DFT results

Crystal & Symmetry & System & Theory & Surface energy γ [J/m²] \\
\hline
tetragonal Cr$_8$Rh & #139 & (101)-oriented surface & DFT-r2SCAN & 2.36 \\
ZrAsSe & P4/nmm & (001) surface & DFT-r2SCAN & 0.31 \\